{"formula": "diamond cubic elemental silicon", "sg": "Fd-3m, No. 227", "case": "vacancy–sulfur complex (Vac(Si)–S(Si)), charge +1, spin 1/2, about Cs symmetry, nucleus: Si with 4 Si at 2.34 to 2.38 Å, 5.91 Å from the atom with the most spin, mean of 2 alike", "xc": "DD-PBE0 on HSE06 geometries", "net unpaired spin inside the atomic Voronoi polyhedron [electrons]": 0.025}
{"formula": "monoclinic hafnium dioxide", "case": "substitutional nickel on the hafnium site (Ni(Hf)), charge -1, spin 1/2, about C1 symmetry, nucleus: Hf with 7 O at 2.04 to 2.25 Å, 3.78 Å from the atom with the most spin", "xc": "PBEsol on HSE06 geometries", "remark": "the ground state is unsure", "net unpaired spin inside the atomic Voronoi polyhedron [electrons]": -0.001}
{"formula": "4H-SiC", "sg": "P63mc", "case": "As on Si's site next to a vacancy of Si, 4H polytype, charge -1, spin 1, on the quasi-cubic site of Si and the quasi-cubic site of Si, about C1 symmetry, nucleus: Si with 4 C at 1.84 to 1.90 Å, 1.84 Å from the atom with the most spin", "xc": "r²SCAN on HSE06 geometries", "net unpaired spin inside the atomic Voronoi polyhedron [electrons]": 0.013}
{"formula": "beta-trisilicon tetranitride", "case": "oxygen–phosphorus complex (O(i)–P(Si)), charge 0, spin 1/2, about Cs symmetry, nucleus: Si with 4 N at 1.73 to 1.74 Å, 3.35 Å from the atom with the most spin, mean of 2 alike", "xc": "HSE06 hybrid DFT", "net unpaired spin inside the atomic Voronoi polyhedron [electrons]": 0.000, "d-orbital spin population in the atom's PAW sphere [electrons]": 0.001}
{"formula": "α-quartz silicon(IV) oxide", "sg": "P3_221, No. 154", "case": "phosphorus–carbon complex (P(Si)–C(Si)), charge 0, spin 1/2, about C1 symmetry, nucleus: Si with 4 O at 1.61 to 1.63 Å, 2.7 Å from the atom with the most spin", "xc": "DD-PBE0 on HSE06 geometries", "remark": "this charge is never the stable one", "net unpaired spin inside the atomic Voronoi polyhedron [electrons]": 0.004}
{"formula": "monoclinic zirconium oxide", "case": "substitutional copper on the zirconium site (Cu(Zr)), charge +1, spin 1, about C1 symmetry, nucleus: Zr with 7 O at 2.04 to 2.36 Å, 2.36 Å from the atom with the most spin", "xc": "PBEsol on HSE06 geometries", "remark": "a lower, rearranged state exists", "net unpaired spin inside the atomic Voronoi polyhedron [electrons]": -0.015}